Simulation summary

We ran DFT (r2SCAN) on Ru5Ta (No. 189) and found that its reflectivity (450 nm) is 66 %, its reflectivity (550 nm) is 69 %, its reflectivity (633 nm) is 71 % and its reflectivity (650 nm) is 70 %. We ran DFT (r2SCAN) on La2MgZn3Ge4 (P-4m2) and found that its reflectivity (450 nm) is 57 %, its reflectivity (550 nm) is 55 %, its reflectivity (633 nm) is 54 % and its reflectivity (650 nm) is 54 %. When Pt2NiLa4 (No. 12) is calculated with DFT (r2SCAN), the reflectivity (450 nm) is 46 %, the reflectivity (550 nm) is 51 %, the reflectivity (633 nm) is 51 % and the reflectivity (650 nm) is 52 %. We ran DFT (r2SCAN) on ZnNi2ScY (No. 44) and found that its reflectivity (450 nm) is 51 %, its reflectivity (550 nm) is 52 %, its reflectivity (633 nm) is 52 % and its reflectivity (650 nm) is 54 %. We ran DFT (r2SCAN) on Ti5Si3B (No. 193) and found that its reflectivity (450 nm) is 48 %, its reflectivity (550 nm) is 51 %, its reflectivity (633 nm) is 51 % and its reflectivity (650 nm) is 51 %. We ran DFT (r2SCAN) on Mo8Ti (No. 139) and found that its reflectivity (450 nm) is 57 %, its reflectivity (550 nm) is 59 %, its reflectivity (633 nm) is 59 % and its reflectivity (650 nm) is 60 %. We ran DFT (r2SCAN) on Pd4Mg2Y3 (No. 12) and found that its reflectivity (450 nm) is 43 %, its reflectivity (550 nm) is 53 %, its reflectivity (633 nm) is 58 % and its reflectivity (650 nm) is 60 %. We ran DFT (r2SCAN) on Mg5Ga6 (P63/mcm) and found that its reflectivity (450 nm) is 75 %, its reflectivity (550 nm) is 76 %, its reflectivity (633 nm) is 71 % and its reflectivity (650 nm) is 71 %.